Task: estimate the DFT (PBEsol) result for Sr2AuP [R-3m] (remark: doubtful).
Answer: direction-averaged hole mass mh (harmonic mean) 0.602 m₀

Task: estimate the DFT (PBEsol) result for CsSbCl6 [R-3] (remark: doubtful).
Answer: direction-averaged hole mass mh (harmonic mean) 3.546 m₀

Task: estimate the DFT (r2SCAN) result for B4PAsSb2 [R3m].
Answer: direction-averaged hole mass mh (harmonic mean) 0.230 m₀

Q: What does DFT (PBEsol) give for KAl2NbO6 [R3] (remark: doubtful)?
A: The direction-averaged hole mass mh (harmonic mean) is 3.819 m₀.

Task: estimate the optB86b-vdW result for AlSnTe3 [P-31m].
Answer: direction-averaged hole mass mh (harmonic mean) 0.476 m₀

Q: What does SCAN give for Ba3BeN2O [P4/mmm] (remark: doubtful)?
A: The direction-averaged hole mass mh (harmonic mean) is 0.899 m₀.

Task: estimate the hybrid DFT (HSE06) result for Cs3Ag2AuCl6 [C2/m] (remark: doubtful).
Answer: direction-averaged hole mass mh (harmonic mean) 3.643 m₀

Q: What does DFT (r2SCAN) give for InSnF5 [Immm] (remark: doubtful)?
A: The direction-averaged hole mass mh (harmonic mean) is 1.945 m₀.

Task: estimate the HSEsol result for In3Ga3P5Bi [Cm].
Answer: direction-averaged hole mass mh (harmonic mean) 0.144 m₀

Q: What does PBEsol+D3(BJ) give for Cs5AgBr4 [I4/mmm]?
A: The direction-averaged hole mass mh (harmonic mean) is 0.509 m₀.

Q: What does DFT (r2SCAN) give for FrLuS2 [P63/mmc]?
A: The direction-averaged hole mass mh (harmonic mean) is 0.684 m₀.

Task: estimate the DFT (PBEsol) result for MgZnGe2P4 [I-4].
Answer: direction-averaged hole mass mh (harmonic mean) 0.227 m₀, polycrystalline shear modulus in the Voigt-Reuss-Hill approximation 38.55 GPa, E_Hill 98.79 GPa, elastic tensor component C11 111.8 GPa and elastic tensor component C12 56.21 GPa

Q: What does DFT (r2SCAN) give for Zn5S3Te2 [Imm2]?
A: The direction-averaged hole mass mh (harmonic mean) is 0.395 m₀.

Task: estimate the optB88-vdW result for MgHg2ZnS4 [R3m].
Answer: direction-averaged hole mass mh (harmonic mean) 0.203 m₀

Task: estimate the DFT (r2SCAN) result for LiSr2CuO4 [P4/mmm].
Answer: direction-averaged hole mass mh (harmonic mean) 1.039 m₀

Q: What does DFT (r2SCAN) give for Pb4SnS3TeSe [Imm2] (remark: doubtful: the cells may differ in a second way, such as a distortion that only some of them made, so their differences needn't come from the stated change)?
A: The direction-averaged hole mass mh (harmonic mean) is 0.139 m₀ and the highest Γ-point phonon frequency of the simulation cell is 220.1 cm^-1.

Task: estimate the DFT (PBEsol) result for K4SeS5 [Cm].
Answer: direction-averaged hole mass mh (harmonic mean) 1.762 m₀, polycrystalline shear modulus in the Voigt-Reuss-Hill approximation 11.73 GPa, E_Hill 29.27 GPa, ν (Hill average) 0.247 and polycrystalline P-wave velocity 3.745 km/s

Q: What does DFT (PBEsol) give for OsSb4 [C2221]?
A: The direction-averaged hole mass mh (harmonic mean) is 0.712 m₀, the polycrystalline shear modulus in the Voigt-Reuss-Hill approximation is 52.38 GPa, the E_Hill is 132.9 GPa, the ν (Hill average) is 0.268 and the polycrystalline P-wave velocity is 4.309 km/s.

Q: What does MGGAC give for Cd6Zn2Se5Te3 [P3m1]?
A: The direction-averaged hole mass mh (harmonic mean) is 0.438 m₀.

Task: estimate the vdW-DF2 result for Mg2Zn3S4Se [I-4m2] (remark: doubtful).
Answer: direction-averaged hole mass mh (harmonic mean) 0.450 m₀

Task: estimate the DFT (LDA) result for Cu2CdSiSTe3 [Cm].
Answer: direction-averaged hole mass mh (harmonic mean) 0.176 m₀

Q: What does BEEF-vdW give for TlZrS2Cl [P21/m] (remark: doubtful)?
A: The direction-averaged hole mass mh (harmonic mean) is 0.872 m₀.

Q: What does DFT (PBEsol) give for MgCdO2 [R3m] (remark: doubtful)?
A: The direction-averaged hole mass mh (harmonic mean) is 0.570 m₀.

Q: What does DFT (r2SCAN) give for Ga2TaNbO8 [P2] (remark: doubtful)?
A: The direction-averaged hole mass mh (harmonic mean) is 2.131 m₀.